According to GGA-PBEsol, Ni substituting for Au (8-fold site) in CaAu5 [P6/mmm] (1 in 30) (remark: doubtful) has an energy of substitution of 0.02 eV. According to TM, the (101) surface of K2RuCl4Br2 [I4/mmm] (11.4 Å film) has an E_vac − EF of 5.62 eV. At the SG4 level, Pt₂AuCu [P6₃/mmc, No. 194] shows an electronic density of states near the Fermi level (within about 0.4 eV) of 0.638 states/eV per atom. According to r²SCAN, Ti on the Ca site (20-fold site) in CaNi₂Ga [C2/m, No. 12] (1/9 substitution) has an electronic density of states near the Fermi level (within about 0.4 eV) of 0.549 states/eV per atom, a spin polarisation near the Fermi level of 5.34 %, a total magnetization of the cell of 1.502 Bohr magnetons and a largest local magnetic moment (spin contribution) of 1.298 Bohr magnetons. At the vdW-DF-cx level, Pd substituting for Pt in MgTiIrPt [I-4m2] (1 in 8) shows an electronic density of states near the Fermi level (within about 0.4 eV) of 0.395 states/eV per atom. At the WC level, a (101)-oriented film of MoSi₂ (thickness t ≈ 12 Å) shows an electronic density of states near the Fermi level (within about 0.2 eV) of 0.442 states/eV per atom. At the WC level, the (100) face of Ta₂NbSi₂ [P4/mbm, No. 127] (13.4 Å thin film) shows a calculated bandgap energy of 0.00 eV. According to GGA-PBEsol, the (112̄0) face of MgSc₄PdCu₂ [R3̄m, No. 166] (11.7 Å thin film) has a surface energy of 1.28 J/m2. According to BEEF-vdW, P on the O site (next to 4 Cu) in Ag₂Cu₂O₃ [Fddd, No. 70] (1/12 substitution) has an electronic density of states near the Fermi level (within about 0.4 eV) of 0.311 states/eV per atom, a spin polarisation near the Fermi level of 0.61 %, a total magnetization of the cell of 0.878 Bohr magnetons and a largest local magnetic moment (spin contribution) of 0.124 Bohr magnetons. At the GGA-PBEsol level, NbWMo₂ [F4̄3m, No. 216] shows a volume per atom of 15.9 A^3/atom. According to GGA-PBEsol, FeNi₂B₂ [C2/m, No. 12] has a magnetic moment of 0.38 μB/atom. At the r²SCAN+SOC level, Sr on the La site (10-fold site) in La₃Ir₂ [R3̄, No. 148] (5.56% Sr substitution) shows an electronic density of states near the Fermi level (within about 0.4 eV) of 0.717 states/eV per atom.